[r2SCAN+rVV10] GaS monolayer in contact with Ti2CCl2: work per unit area to rigidly separate the interface = 0.232 J m⁻², monolayer–substrate separation = 3.425 Å, work function Φ of the contact = 4.540 eV, vacuum level (VL) shift due to the added sheet = 0.039 eV
[r2SCAN+rVV10 with HSE06 band edges] Pnma Ru2Si(001) on P4/nmm SrTiN2(001) (remark: this method failed a lab check: a barrier's change between two metals on one substrate): n-type barrier height = 0.15 eV, p-type barrier height = 1.77 eV
[r2SCAN with HSE06 band edges] IrO2/ZnO(10-10) Schottky junction (remark: this method failed its lab check): n-type barrier height = 0.98 eV, p-type barrier height = 1.52 eV
[r2SCAN] a-HfO2 covered by crystalline CdW, with 7 O/nm² at the interface (remark: a learned potential made the glass): electrode work function (WF) after interface cleavage = 4.930 eV, unrelaxed W_ad = 1.944 J m⁻²